According to r2SCAN, intermetallic GdAu2 (Cmcm, no. 63) has a formation energy of -0.79 eV/atom.
According to r2SCAN, Ag3SbS4 (P3_121, no. 152) has a formation energy of -0.15 eV/atom.